{"formula": "Bi-doped 4H-SiC (P6₃mc, 1.0×10²¹ cm⁻³, 2.08% of Si sites substituted)", "case": "periodically repeated neutral dopants, k site coordinated by 4 C, r2SCAN lattice constants of the pristine host, site symmetry 3m, no SOC", "xc": "TASK on r²SCAN geometries", "remark": "not checked against measurements; another form is close in energy, and other methods may prefer it", "calculated mean energy of the majority-spin Bi s level in the gap (above the valence band edge) [eV]": 2.77, "calculated bottom of the majority-spin Bi s level in the gap (above the valence band edge) [eV]": 2.29, "calculated top of the majority-spin Bi s level in the gap (above the valence band edge) [eV]": 2.98, "filling of the majority-spin Bi s level in the gap [%]": 62, "share on Bi of the majority-spin Bi s level in the gap [%]": 31}